First-principles data

Lu6WO12 in R-3
functional: r²SCAN
density: 9.76 g/cm³
energy above competing phases: -10 meV/atom
cohesive energy: 7.18 eV/atom

AlSeCl in Pca21, No. 29
functional: r²SCAN+rVV10
density: 3.03 g/cm³
energy above competing phases: 8 meV/atom
cohesive energy: 3.95 eV/atom
lab value: AlSeCl (monoclinic, P21/m): density 2.43 g/cm³

GeCl2 in Pnma
functional: r²SCAN
density: 2.94 g/cm³
cohesive energy: 3.02 eV/atom

Ca2Pd3Ge in R-3m, No. 166
functional: r²SCAN
density: 6.99 g/cm³
energy above competing phases: -17 meV/atom
cohesive energy: 4.20 eV/atom
states at Fermi level: 0.27 per eV per atom

Tl3Fe2Mo2O13 in Cm, No. 8
functional: r²SCAN+U
density: 6.90 g/cm³
energy above competing phases: 147 meV/atom

SrRe2Si2 in I4/mmm
functional: r²SCAN
density: 9.34 g/cm³
cohesive energy: 5.50 eV/atom
states at Fermi level: 0.61 per eV per atom

Ag5BiSe4 in Cmc21, No. 36
functional: r²SCAN+D4
density: 7.63 g/cm³
energy above competing phases: 32 meV/atom

CsBrCl2 in Pa-3, No. 205
functional: r²SCAN
density: 3.02 g/cm³
energy above competing phases: 11 meV/atom
cohesive energy: 2.41 eV/atom

LiTi2Pt3As3 in Cm, No. 8
functional: r²SCAN
density: 9.60 g/cm³
energy above competing phases: 26 meV/atom
cohesive energy: 4.93 eV/atom

TlCu4S3 in P4/mmm
functional: r²SCAN
density: 6.58 g/cm³
energy above competing phases: 2 meV/atom
cohesive energy: 3.62 eV/atom
states at Fermi level: 0.45 per eV per atom

Heusler Rh2MnGe in Fm-3m, No. 225
functional: r²SCAN
density: 10.07 g/cm³
cohesive energy: 5.08 eV/atom
states at Fermi level: 0.277 per eV per atom

calcite-type FeBO3
functional: r²SCAN+U
density: 4.23 g/cm³
energy above competing phases: -28 meV/atom
lab value: density 4.28 g/cm³ (trigonal, 298 K, X-ray density)

KNiIO6 in P312
functional: PBE
density: 3.93 g/cm³
energy above competing phases: 12 meV/atom
cohesive energy: 3.59 eV/atom

Nb2Co3Sn2 in P-4m2, No. 115
functional: r²SCAN
density: 8.97 g/cm³
energy above competing phases: 117 meV/atom
cohesive energy: 4.93 eV/atom
states at Fermi level: 0.35 per eV per atom

Rb3Mo2Cl9 in R3m, No. 160
functional: PBE
density: 3.12 g/cm³
energy above competing phases: 9 meV/atom
cohesive energy: 3.44 eV/atom

SrP4O11 in C2
functional: r²SCAN
density: 2.70 g/cm³
cohesive energy: 5.35 eV/atom